First-principles data

DFT-PBEsol run on orthorhombic zirconium hafnium niobium nitride (ZrHf₂NbN₄) [Cmmm], +2.4% uniaxial deformation along [010] finished: largest Hf–ligand distance in the first coordination shell = 2.295 Å, mean transverse normal strain = -0.344 %
CHGNet 0.3.0 (machine-learned potential) run on As2Te3, sheet, +0.8% biaxial strain in its plane finished: lowest optical phonon frequency at Γ (imaginary shown as negative) = -28.13 1/cm
DFT-r2SCAN run on Ge4SeTe3 [C2/m] finished: V/N = 25 Å³/atom
DFT-r2SCAN run on monoclinic hafnium titanium niobium silicide (HfTiNb₂Si₄) [Pm] finished: smallest first-neighbour distance of niobium = 2.594 Å, largest Nb–ligand distance in the first coordination shell = 2.815 Å
GFN1-xTB (tight binding) run on ZrNb7 [P2/m] (remark: doubtful: it relaxed to a cell whose proportions differ from the given one's by over 8%; without LO-TO splitting) finished: maximum zone-center phonon frequency (no LO-TO splitting) = 239 1/cm
MS2 run on monoclinic tin titanium iodide (SnTiI₈) [P2] finished: calculated band gap = 0.7 eV
GLLB-SC run on trigonal ordered Cd₀.₅Zn₀.₅S [P3m1], (112̄0) biaxial strain, ε = +1.5% finished: calculated band gap = 2.5 eV
PBEsol+SOC run on WMoS4, sheet, +1.5% biaxial strain in its plane finished: ionization potential = 5.8 eV
HSE06@PBE run on monoclinic Al₄N₃F₃ [C2], (001) biaxial strain, ε = +2% finished: calculated band gap = 4.1 eV
SevenNet-l3i5 (machine-learned potential) run on tetragonal MnCoPd₃Ni₃ intermetallic [P4̄m2], -1% uniaxial deformation along [001] finished: strain-induced change in total energy = 0.453 meV/atom, uniaxial stress σ (positive in tension) = -1.088 GPa
DFT (LDA) run on monoclinic vanadium(II) chloride [C2/m], +1.5% shear deformation between [010] and [001] finished: largest single-site spin moment (m_max) = 2.739 μ_B, strain-induced change in total energy = 0.164 meV/atom, shear stress τ = 0.190 GPa
DFT-PBE run on CdHgZn2S4 [P3m1], at 4 GPa finished: lattice parameter a = 3.922 Å, c lattice constant = 13.15 Å, ρ = 5.424 g/cm^3, mean nearest-neighbor separation = 2.387 Å, smallest first-neighbour distance of zinc = 2.306 Å, largest Zn–ligand distance in the first coordination shell = 2.371 Å
rigid-ion Morse (force field) run on cubic cuprous oxide [Pn3̄m], +1.5% uniaxial deformation along [111] finished: lowest optical phonon frequency at Γ (imaginary shown as negative) = -29.87 1/cm
DFT-PBEsol run on perovskite barium zirconium sulfide [Pnma], (010) biaxial strain, ε = +1.5% finished: m_h* (harmonic average over directions) = 0.358 m0, strain-induced change in total energy = 4.803 meV/atom, mean in-plane normal stress in the tension-positive convention = 2.134 GPa
DFT-PBEsol run on orthorhombic niobium tungsten molybdenum silicide (NbW₂Mo₂Si₁₀) [Fmmm], (100) biaxial strain, ε = -0.8% finished: lattice parameter a = 4.552 Å, cell length b = 7.824 Å, c lattice constant = 22.50 Å, ρ = 7.735 g/cm^3, mean nearest-neighbor separation = 2.590 Å, smallest first-neighbour distance of molybdenum = 2.579 Å
HSE06@PBE run on θ-Al2O3 [C2/m], -4.5% biaxial strain in the (001) plane, other dimensions held finished: calculated direct band gap = 7.684 eV [lab value: unstrained Al2O3 (hR10, R-3c): band gap 8.7 eV (ceramic, >99% purity)]